DFT results

| crystal | space group | method | G [GPa] | Young modulus [GPa] |
|---|---|---|---|---|
| AuScS2 | R-3m | r2SCAN+rVV10 | 17.1 | 47.6 |